Calculated properties

Crystal & Space group & Case & Theory & Remark & Result \\
\hline
(101) surface of α-cristobalite SiO$_{2}$ with 4.9 Q³ silanols/nm² & - & band of the O-H stretch of hydrogen-bonded OH bonded to Si (one mode per cell) at the reacting site after the step O-MoOCl3* + H2O → O-MoOCl2(OH)* + HCl (earlier: MoOCl4 binds at O-H and loses Cl as HCl), cell area 1.6 nm² & DFT (PBEsol) & not checked against measurements; the product may have lower forms & IR intensity per cell with the field normal to the surface 340 km/mol \\
Si vacancy near the SiO$_{2}$/Si$_{0.75}$Ge$_{0.25}$(001) interface (Si$_{0.75}$Ge$_{0.25}$ strained to Si) & - & at a depth of 2.2 Å in the Si$_{0.75}$Ge$_{0.25}$ from interface 1, with 1 Ge + 3 Si as nearest neighbors & TASK & one site in one model; shallow levels aren't counted; includes a wider rearrangement of the stack; the carrier is trapped on other atoms nearby; its rebonding leaves an atom further out short of a bond & charge state with minimum formation energy at the Si$_{0.75}$Ge$_{0.25}$ VBM 0.00 e; favored charge state under n-type-limit conditions, E$_{F}$ = E$_{C}$ of Si$_{0.75}$Ge$_{0.25}$ -1 e \\
C & Fd$\bar{3}$m & substitutional B complexed with substitutional B, charge -1, spin 1/2, about D3d symmetry, nucleus: C with 3 C at 1.53 to 1.54 Å and 1 B at 1.56 Å, 1.56 Å from the atom with the most spin, mean of 6 alike & HSE06 hybrid DFT & - & ¹³C hyperfine tensor eigenvalue with the smallest absolute value -0.73 MHz; intermediate-magnitude principal value of the ¹³C hyperfine tensor -1.22 MHz; largest-magnitude principal value of the ¹³C hyperfine tensor 8.42 MHz; part of the ¹³C hyperfine constant a$_{iso}$ due to core-electron spin polarization -1.61 MHz \\
a regular Ge-Ge bond with added 2 F near the interface of nitrided GeO2 on Ge(001) & - & 1.1 Å into the Ge from interface 2 & HSE06 hybrid DFT & one site in one model; its rebonding leaves an atom further out short of a bond; includes a wider rearrangement of the stack; not checked against measurements & passivation energy gain relative to 2 free F atoms (positive = bound), for charge +1 both with and without the added atoms 7.10 eV \\
one excess Y atom in organosilicate low-k dielectric (SiCOH) with 1/4 of bridges as CH$_{2}$ & - & averaged over the lowest-energy site in each cell & HSE06 on r²SCAN geometries & not checked against measurements; the glass is a bond-switching model & ε(3+/+) − E$_{v}$ 1.85 eV; ε(+/0) − E$_{v}$ 4.87 eV \\
In-Ga-Zn oxide (amorphous, 2:1:3 metal atomic ratio) & - & O atom (bonded to 4 Zn; 3.70 Å from the defect) at interstitial H (charge -1; as a hydroxyl; nearest metals Zn at 2.3 Å, Zn at 2.4 Å, Zn at 2.5 Å, Zn at 2.6 Å and In at 2.8 Å) & r2SCAN meta-GGA & not checked against measurements; a learned potential made the glass; metals trap two of the electrons, and in HSE06 such forms are almost never as stable as charge +1; includes a lasting rearrangement of the glass; without the cell's charged background, about 0.2 eV higher per unit of positive charge; with the core hole its sign may differ & initial-state O 1s core-level binding energy shift relative to the O average in the defect-free film -0.09 eV; change in the atom's initial-state O 1s binding energy on introducing the defect -0.13 eV \\
(110) face of bare copper & - & ordered monolayer of the amine C10H6F17N (R-NH2 → RNH2*, R = 1H,1H,2H,2H-perfluorodecyl) & BEEF-vdW on rev-vdW-DF2 geometries & not checked against measurements; a thicker slab binds a little more weakly; a small difference, which magnifies errors & ΔE$_{rxn}$ per additional molecule for a coverage change from 2.79 to 3.19 nm⁻² (exothermic if negative) -1.8 eV; ΔE$_{rxn}$ per additional molecule for a coverage change from 3.19 to 3.72 nm⁻² (exothermic if negative) -2.1 eV \\
MoC & P$\bar{6}$m2 & Rh atom occupying a C lattice site & PBEsol on r²SCAN geometries & not checked against measurements & solution energy of Rh relative to bulk Rh and diamond 6.54 eV \\
the reaction Al(CH2CHCH2)(N(CH3)2)2* → Al(CH2CHCH2)(N(CH3)2)* + N(CH3)2* on Al-terminated Ni2Al3(10-11) & - & - & harmonic transition-state theory on r²SCAN+rVV10//rev-vdW-DF2 & the same calculation in rev-vdW-DF2 missed its lab check on barriers & log10(k$_{1}$/s⁻¹), forward step, T = 200 °C 5.9; log10(k$_{1}$/s⁻¹), forward step, T = 300 °C 7.1; log10(k$_{1}$/s⁻¹), forward step, T = 400 °C 8.0; log10 of the reverse rate constant in s⁻¹ at 300 °C, per site at unit coverages 1.1; common logarithm of the reaction probability per molecule striking the surface from the gas at 300 °C 0.0 \\
Si(100)-(2×1):OH,H (1 OH + 1 H per dimer, all OH on one side of the row) & - & reaction O-H* + O-Sn(NMe2)3* → (O)2Sn(NMe2)2* + HNMe2 (later ligand exchange; following O-H* + Sn(NMe2)4 → O-Sn(NMe2)3* + HNMe2; the grafted Sn is bonded to one O of the surface), 1.18 nm² supercell & r²SCAN+rVV10 & so low a frequency is only rough & lower bound on the imaginary frequency of the transition state 45 1/cm \\
GaN(10$\bar{1}$0) passivated by one OH on each outermost Ga and one H on each outermost N, after replacing 6.1 OH per nm² by Cl & - & 0.99 nm² surface cell & r²SCAN+rVV10 & from a provisional projection & average ICOHP of the Cl-Ga bonds for added Cl coordinated to 1 Ga -7.09 eV; mean Cl-Ga bond order (ICOBI) for added Cl bonded to 1 Ga 0.89 \\
clean (0001) surface of ruthenium & - & band of the C-H stretch of CH bonded to two C and Ru (7 modes per cell) at the reacting site after the step RuCp2 → C10H9Ru* + H* (RuCp2 dissociates at a C-H bond of a ring), cell area 1.0 nm² & DFT (PBEsol) & the product may have lower forms & avg. bond length (stretching bonds) 1.091 Å \\
amorphous Si3N4 with 4.3 NH2 and 4.3 NH per nm² & - & C atom (in a molecule with no bond to the surface; bonded to H and 2 C; one of 5 alike) of intact adsorbed aniline, coverage 0.86 per nm² & HSE06 ΔSCF on r²SCAN+rVV10 geometries & not checked against measurements; one small patch, and a learned potential made the glass; the surface is metastable, as it has a lower form & C 1s XPS binding-energy shift w.r.t. C bonded to H and 2 C in gas-phase benzenamine, averaged over 5 such atoms -1.32 eV \\
the reaction CH3CH(CH3)OH* → CH3CH(CH3)O* + H* on Mo(110) precovered with 10.7 F per nm² & - & 1.12 nm² cell & rev-vdW-DF2 & this method missed its lab check on clean surfaces' barriers; the layer has a lower arrangement that the search missed; the barrier may be too high, as the path starts above the reactants' lowest state & activation barrier relative to the adsorbed reactant 0.82 eV; transition-state energy relative to that on the clean surface, both referenced to the gas phase 0.08 eV \\
bare Pt(111) & - & Ti atom (in C6H18N3Ti; bonded to 3 N, and to 3 Pt of the surface) of the adsorbed product of the step Ti(NMe2)4 → Ti(NMe2)3* + NMe2*, coverage 0.94 per nm² & PBEsol ΔSCF on r²SCAN+rVV10 geometries & its lab check passed, but had no case like this; the program warned about the relaxation's electronic state; its calibration, in a metal, may not carry over; the product may have lower forms; less sure for a transition metal in a compound & Ti 2p3/2 binding energy (referenced to the Fermi level, calibrated to one measured line) 454.86 eV \\
Ge & - & N-vacancy complex, at the measured lattice, charge 0, spin 1/2, about Cs symmetry, nucleus: Ge with 3 Ge at 2.45 to 2.47 Å, with the most spin & HSE06 hybrid DFT & probably depends on the cell's size; sensitive to the k-mesh; rough, as it's sensitive to the k-mesh; the isotropic part lacks core polarization & ⁷³Ge isotropic HF parameter a -172 MHz; ⁷³Ge axial hyperfine parameter b (defined by A∥ = a + 2b) -16.5 MHz \\